With LC-ωPBE-D3(BJ)/SMD//B3LYP-D4, we obtain for the aqueous cleavage of the Si-C bond of Si(OH)3-CH2SiH3 (a cluster model of SiC or SiCO) by two HF (3 further explicit waters, etchant at 1 mol/L, its parts already together, a second alternative to the lowest path found, direct path with no adduct) (remark: this method missed its lab check) a free energy of activation ΔG_act (25 °C, max. rise from reactants or any prior minimum) of 165.3 kJ/mol.
With ωB97M-V/C-PCM//B3LYP-D4, we obtain for the aqueous oxidation of the Si-Si bond of SiH2(SiH3)-SiH3 (a cluster model of silicon) by H2O2 with F⁻ (3 further explicit waters, etchant at 1 mol/L, its parts already together, multistep oxidation) (remark: this method missed its lab check) a free energy of activation ΔG_act (25 °C, max. rise from reactants or any prior minimum) of 98.5 kJ/mol and a log10 k (Eyring, per bond, k in s⁻¹, 25 °C, 1 M preassociated etchant) of -4.5.
Calculations on Ge-Sn bond breaking by H2O in the water-solvated Ge(OH)3-SnH3 cluster model of GeSn (neat H₂O, associative path, 3 added explicit H₂O) with r²SCAN-D4/SMD//B3LYP-D4 (remark: this method missed its lab check) yield a free energy of activation ΔG_act (25 °C, max. rise from reactants or any prior minimum) of 116.0 kJ/mol and a log₁₀(k_TST/s⁻¹) per bond (pure H₂O, 25 °C) of -7.5.
Calculations on aqueous-phase B–O bond scission by HF2⁻ in the borosilicate glass model cluster [B(OH)F2-OSiH3]⁻ (3 further explicit waters, etchant at 1 mol/L, an alternative to the lowest path found, dissociative path) with r²SCAN-D4/SMD//B3LYP-D4 (remark: this method missed its lab check; continuum solvation is poor at so high a charge) yield a free energy of activation ΔG_act (25 °C, max. rise from reactants or any prior minimum) of 83.7 kJ/mol.
Calculations on the breaking of the silicon-silicon bond in Si(SiH3)(OH)2-SiH3 (a molecular model of silicon) by the NH2O⁻ ion in water (explicit solvation by 3 further H2O, 1 mol dm⁻³ etchant, by an associative mechanism) with LC-ωPBE-D3(BJ)/SMD//B3LYP-D4 (remark: this method missed its lab check) yield a free energy of activation ΔG_act (25 °C, max. rise from reactants or any prior minimum) of 39.2 kJ/mol and a log10(k_Eyring/s⁻¹) per bond at 25 °C with 1 mol/L etchant of 5.9.
With r²SCAN-D4/SMD//B3LYP-D4, we obtain for OH⁻-induced splitting of Sn(OH)3-OSn(OH)3 (SnO2 model cluster) at its Sn–O bond under aqueous conditions (6 additional explicit water molecules, 1 M etchant, hydrolysis) (remark: this method missed its lab check; rough, as its top isn't a saddle; the metal has fewer neighbors than in many solids, so may react far more easily than its film; the metal may hold too few waters; ωB97M-V's barriers on metals are below measured ones; forms with a further bridge, which can be much lower, were left out) a free energy of activation ΔG_act (25 °C, max. rise from reactants or any prior minimum) of 36.1 kJ/mol and a log10(k_Eyring/s⁻¹) per bond at 25 °C with 1 mol/L etchant of 6.5.
Calculations on the aqueous cleavage of the Al-F bond of AlF2(H2O)3-F by F⁻ (3 added explicit waters, c(etchant) = 1 mol/L, via initial addition of the new group to the metal) with LC-ωPBE-D3(BJ)/SMD//B3LYP-D4 (remark: this method missed its lab check; ωB97M-V's barriers on metals are below measured ones) yield a free energy of activation ΔG_act (25 °C, max. rise from reactants or any prior minimum) of 42.3 kJ/mol and a log10(k_Eyring/s⁻¹) per bond at 25 °C with 1 mol/L etchant of 5.4.
Calculations on aqueous Si-N acid hydrolysis of Si(NH2)2F-NH2 (SiN cluster model) with H3O⁺ (microsolvated by 3 additional waters, etchant at 1 mol L⁻¹, second alternative to the lowest-energy path found, associative mechanism) with ωB97M-V/C-PCM//B3LYP-D4 (remark: this method missed its lab check; ωB97M-V's Si-N barriers are far below those from measured etch rates) yield a free energy of activation ΔG_act (25 °C, max. rise from reactants or any prior minimum) of 48.1 kJ/mol.
Calculations on the H3PO4-assisted Si(NH2)3-NH2 + H2O reaction (aqueous Si–N cleavage, silicon nitride cluster model) (explicit solvation by 3 further H2O, 1 mol dm⁻³ etchant, by an associative mechanism) with ωB97M-V/C-PCM//B3LYP-D4 (remark: this method missed its lab check; ωB97M-V's Si-N barriers are far below those from measured etch rates) yield a free energy of activation ΔG_act (25 °C, max. rise from reactants or any prior minimum) of 52.3 kJ/mol and a log10(k_Eyring/s⁻¹) per bond at 25 °C with 1 mol/L etchant of 3.6.
With r²SCAN-D4/SMD//B3LYP-D4, we obtain for the aqueous cleavage of the Si-O bond of Si(OH)3-OSO2OH (a cluster model of SiO2 in sulfuric acid) by OH⁻ (1 M etchant, 3 more waters treated explicitly, associative channel, distinct from the lowest-lying path found) (remark: this method missed its lab check) a free energy of activation ΔG_act (25 °C, max. rise from reactants or any prior minimum) of 43.2 kJ/mol.
Calculations on H3PO4-induced splitting of Si(OH)3-N(CH3)2 (SiCN model cluster) at its Si–N bond under aqueous conditions (explicit solvation by 3 further H2O, 1 mol dm⁻³ etchant, by an associative mechanism) with LC-ωPBE-D3(BJ)/SMD//B3LYP-D4 (remark: this method missed its lab check; ωB97M-V's Si-N barriers are far below those from measured etch rates) yield a free energy of activation ΔG_act (25 °C, max. rise from reactants or any prior minimum) of 32.9 kJ/mol and a log10(k_Eyring/s⁻¹) per bond at 25 °C with 1 mol/L etchant of 7.0.
Calculations on hydrolysis of the Si–N bond in the silicon nitride cluster model Si(NHSiH3)2(NH2)-NHSiH3 by water in aqueous solution (neat H₂O, associative path, 3 added explicit H₂O) with ωB97M-V/SMD//B3LYP-D4 (remark: this method missed its lab check; ωB97M-V's Si-N barriers are far below those from measured etch rates) yield a free energy of activation ΔG_act (25 °C, max. rise from reactants or any prior minimum) of 85.8 kJ/mol and a log₁₀(k_TST/s⁻¹) per bond (pure H₂O, 25 °C) of -2.2.
With ωB97M-V/C-PCM//B3LYP-D4, we obtain for the aqueous cleavage of the Sn-O bond of Sn(OH)2F-OSn(OH)3 (a cluster model of SnO2) by OH⁻ (3 further explicit waters, etchant at 1 mol/L, hydrolysis) (remark: this method missed its lab check; the metal has fewer neighbors than in many solids, so may react far more easily than its film; the metal may hold too few waters; ωB97M-V's barriers on metals are below measured ones; forms with a further bridge, which can be much lower, were left out) a free energy of activation ΔG_act (25 °C, max. rise from reactants or any prior minimum) of 46.5 kJ/mol and a log10(k_Eyring/s⁻¹) per bond at 25 °C with 1 mol/L etchant of 4.6.
With r²SCAN-D4/SMD//B3LYP-D4, we obtain for the aqueous reaction Hf(OH)3-OSi(OH)3 + HF (Hf–O cleavage, Hf silicate cluster model) (3 added explicit waters, c(etchant) = 1 mol/L, via initial addition of the new group to the metal) (remark: this method missed its lab check; the metal has fewer neighbors than in many solids, so may react far more easily than its film; the metal may hold too few waters; ωB97M-V's barriers on metals are below measured ones; forms with a further bridge, which can be much lower, were left out) a free energy of activation ΔG_act (25 °C, max. rise from reactants or any prior minimum) of 56.5 kJ/mol and a log10(k_Eyring/s⁻¹) per bond at 25 °C with 1 mol/L etchant of 2.9.
Calculations on the aqueous cleavage of the Si-O bond of Si(CH=CH2)(OH)2-OSiH3 (a cluster model of a low-k film or a silane's monolayer) by H3PO4 (explicit solvation by 3 further H2O, 1 mol dm⁻³ etchant, by an associative mechanism) with PBE0-D3(BJ)/SMD//B3LYP-D4 (remark: this method missed its lab check) yield a free energy of activation ΔG_act (25 °C, max. rise from reactants or any prior minimum) of 78.8 kJ/mol and a log10(k_Eyring/s⁻¹) per bond at 25 °C with 1 mol/L etchant of -1.0.
With r²SCAN-D4/SMD//B3LYP-D4, we obtain for Ga–O bond cleavage in the gallium silicate cluster model [Ga(OH)3–OSi(OH)3]⁻ by aqueous HCl (explicit solvation by 3 extra waters, 1 molar etchant in preassociated form, bond from metal to entering group formed first) (remark: this method missed its lab check; the metal has fewer neighbors than in many solids, so may react far more easily than its film; the metal may hold too few waters; ωB97M-V's barriers on metals are below measured ones; forms with a further bridge, which can be much lower, were left out) a free energy of activation ΔG_act (25 °C, max. rise from reactants or any prior minimum) of 34.3 kJ/mol and a log10 k (Eyring, per bond, k in s⁻¹, 25 °C, 1 M preassociated etchant) of 6.8.
With PBE0-D3(BJ)/SMD//B3LYP-D4, we obtain for the NH3-assisted SiF3-NHSiH3 + H2O reaction (aqueous Si–N cleavage, silicon nitride cluster model) (1 M etchant, 3 more waters treated explicitly, associative channel, distinct from the lowest-lying path found) (remark: this method missed its lab check; the vibrations don't confirm a saddle; ωB97M-V's Si-N barriers are far below those from measured etch rates) a free energy of activation ΔG_act (25 °C, max. rise from reactants or any prior minimum) of 30.0 kJ/mol.
Calculations on the GeH2(SiH3)-SiH3 + HO2⁻ reaction in aqueous solution (Ge–Si bond oxidation, SiGe cluster model) (1 mol L⁻¹ etchant, stepwise oxidation mechanism, no extra explicit waters) with PBE0-D3(BJ)/SMD//B3LYP-D4 (remark: this method missed its lab check; with so few waters the separated reactants lie too high, so the etchant seems too reactive; ωB97M-V's barriers for Ge and SiGe are far above those from measured etch rates) yield a Δ‡G at 25 °C (greatest increase from the reactants or any preceding local minimum, counting those off the path) of 30.2 kJ/mol and a log10(k_Eyring/s⁻¹) per bond at 25 °C with 1 mol/L etchant of 7.5.
With DLPNO-CCSD(T)/CBS//B3LYP-D4 plus ωB97M-V/SMD solvation, we obtain for the breaking of the silicon-silicon bond in Si(OH)F2-SiH3 (a molecular model of silicon) by the OH⁻ ion in water (explicit solvation by 3 further H2O, 1 mol dm⁻³ etchant, by an associative mechanism) (remark: this method missed its lab check) a free energy of activation ΔG_act (25 °C, max. rise from reactants or any prior minimum) of 60.1 kJ/mol and a log10(k_Eyring/s⁻¹) per bond at 25 °C with 1 mol/L etchant of 2.3.
With ωB97M-V/SMD//B3LYP-D4, we obtain for the GeH(GeH3)(SiH3)-SiH3 + H2O2 reaction in water (Ge–Si bond oxidation, cluster model of SiGe) (3 extra explicit H2O, [etchant] = 1 M, multistep oxidation pathway) (remark: this method missed its lab check; ωB97M-V's barriers for Ge and SiGe are far above those from measured etch rates) a free energy of activation ΔG_act (25 °C, max. rise from reactants or any prior minimum) of 129.3 kJ/mol, a log10(k_Eyring/s⁻¹) per bond at 25 °C with 1 mol/L etchant of -9.9 and a log k2 (Eyring, per bond, k2 in M⁻¹ s⁻¹, 25 °C, infinite dilution) of -9.9.
Calculations on the neutral aqueous hydrolysis of SiCl3-Cl at the Si–Cl bond (competing associative path, not the lowest found, 3 extra explicit waters, pure water) with PBE0-D3(BJ)/SMD//B3LYP-D4 (remark: this method missed its lab check) yield a free energy of activation ΔG_act (25 °C, max. rise from reactants or any prior minimum) of 51.3 kJ/mol.
With LC-ωPBE-D3(BJ)/SMD//B3LYP-D4, we obtain for the aqueous Si(NH2)3-OSiH3 + HF reaction (Si–O cleavage, silicon oxynitride cluster model) (explicit solvation by 3 further H2O, 1 mol dm⁻³ etchant, by an associative mechanism) (remark: this method missed its lab check; probably overstates the barrier, as another protonated group would leave first) a Δ‡G at 25 °C (greatest increase from the reactants or any preceding local minimum, counting those off the path) of 71.8 kJ/mol and a log10(k_Eyring/s⁻¹) per bond at 25 °C with 1 mol/L etchant of 0.2.
Calculations on the reaction of OH⁻(aq) with the low-k SiOCH model cluster Si(CH3)(OH)2-OSi(OH)3 that cleaves the Si–O bond (explicit solvation by 3 further H2O, 1 mol dm⁻³ etchant, by an associative mechanism) with ωB97M-V/SMD//B3LYP-D4 (remark: this method missed its lab check) yield a free energy of activation ΔG_act (25 °C, max. rise from reactants or any prior minimum) of 58.9 kJ/mol, a log10(k_Eyring/s⁻¹) per bond at 25 °C with 1 mol/L etchant of 2.5 and a log k2 (Eyring, per bond, k2 in M⁻¹ s⁻¹, 25 °C, infinite dilution) of 6.2.
With ωB97M-V/C-PCM//B3LYP-D4, we obtain for the reaction in water in which ethaneperoxoic acid oxidizes the germanium cluster model Ge(GeH3)2(OH)-H at its Ge–H bond (3 additional explicit water molecules, 1 M etchant, single-step oxidation) (remark: this method missed its lab check; B3LYP-D4 and ωB97M-V disagree, so the saddle may be misplaced; probably too high, as this functional overestimates saddles with a long O-O bond; ωB97M-V's barriers for Ge and SiGe are far above those from measured etch rates) a free energy of activation ΔG_act (25 °C, max. rise from reactants or any prior minimum) of 123.9 kJ/mol and a log10(k_Eyring/s⁻¹) per bond at 25 °C with 1 mol/L etchant of -8.9.
Calculations on the reaction of OH⁻(aq) with the low-k SiOCH model cluster Si(CH3)2(OH)-OSiH3 that cleaves the Si–O bond (explicit solvation by 3 further H2O, 1 mol dm⁻³ etchant, by an associative mechanism) with LC-ωPBE-D3(BJ)/SMD//B3LYP-D4 (remark: this method missed its lab check) yield a free energy of activation ΔG_act (25 °C, max. rise from reactants or any prior minimum) of 67.0 kJ/mol and a log10(k_Eyring/s⁻¹) per bond at 25 °C with 1 mol/L etchant of 1.1.
Calculations on aqueous Si-F bond hydrolysis in the halogen-etched Si model cluster SiH2(SiH3)-F (neat H₂O, associative path, 3 added explicit H₂O) with ωB97M-V/C-PCM//B3LYP-D4 (remark: this method missed its lab check) yield a free energy of activation ΔG_act (25 °C, max. rise from reactants or any prior minimum) of 75.9 kJ/mol and a log₁₀(k_TST/s⁻¹) per bond (pure H₂O, 25 °C) of -0.5.
With ωB97M-V/C-PCM//B3LYP-D4, we obtain for the aqueous oxidation of the Si-C bond of Si(OH)3-CH2SiH3 (a cluster model of SiC or SiCO) by peracetic acid (3 additional explicit waters, etchant concentration 1 mol L⁻¹, via a stepwise oxidation mechanism, not the lowest route located) (remark: this method missed its lab check; probably too high, as this functional overestimates saddles with a long O-O bond) a free energy of activation ΔG_act (25 °C, max. rise from reactants or any prior minimum) of 171.1 kJ/mol.
With r²SCAN-D4/SMD//B3LYP-D4, we obtain for the Si(GeH3)(OH)2-GeH3 + HO2⁻ reaction in aqueous solution (Si–Ge bond oxidation, SiGe cluster model) (3 extra explicit H2O, [etchant] = 1 M, multistep oxidation pathway) (remark: this method missed its lab check; ωB97M-V's barriers for Ge and SiGe are far above those from measured etch rates) a free energy of activation ΔG_act (25 °C, max. rise from reactants or any prior minimum) of 40.2 kJ/mol and a log10(k_Eyring/s⁻¹) per bond at 25 °C with 1 mol/L etchant of 5.8.
With LC-ωPBE-D3(BJ)/SMD//B3LYP-D4, we obtain for Ge(GeH3)F2-H oxidation at the Ge-H bond (Ge cluster model, oxidant: HO2⁻, solvent: water) (3 additional explicit waters, etchant concentration 1 mol L⁻¹, via a stepwise oxidation mechanism, not the lowest route located) (remark: this method missed its lab check; ωB97M-V's barriers for Ge and SiGe are far above those from measured etch rates) a free energy of activation ΔG_act (25 °C, max. rise from reactants or any prior minimum) of 166.2 kJ/mol.
Calculations on the aqueous cleavage of the Si-O bond of Si(OH)-O at a corner of the prism Si6O9, on the edge between its two triangles, whose other corners bear H (a cluster model of SiO2) by H3PO4 (3 further explicit waters, etchant at 1 mol/L, associative path) with LC-ωPBE-D3(BJ)/SMD//B3LYP-D4 (remark: this method missed its lab check) yield a free energy of activation ΔG_act (25 °C, max. rise from reactants or any prior minimum) of 82.3 kJ/mol and a log10(k_Eyring/s⁻¹) per bond at 25 °C with 1 mol/L etchant of -1.6.
With r²SCAN-D4/SMD//B3LYP-D4, we obtain for the aqueous cleavage of the Ge-Ge bond of GeH(GeH3)(OH)-GeH3 (a cluster model of germanium) by OH⁻ (3 further explicit waters, etchant at 1 mol/L, an alternative to the lowest path found, direct path with no adduct) (remark: this method missed its lab check; ωB97M-V's barriers for Ge and SiGe are far above those from measured etch rates) a free energy of activation ΔG_act (25 °C, max. rise from reactants or any prior minimum) of 72.6 kJ/mol.
Calculations on the aqueous cleavage of the Si-O bond of Si(OH)3-OTi(OH)3 (a cluster model of a silicate of Ti) by H3PO4 (3 further explicit waters, etchant at 1 mol/L, associative path) with ωB97M-V/C-PCM//B3LYP-D4 (remark: this method missed its lab check; a lower path may exist; the metal has fewer neighbors than in many solids, so may react far more easily than its film; the metal may hold too few waters; forms with a further bridge, which can be much lower, were left out) yield a free energy of activation ΔG_act (25 °C, max. rise from reactants or any prior minimum) of 78.4 kJ/mol and a log10(k_Eyring/s⁻¹) per bond at 25 °C with 1 mol/L etchant of -0.9.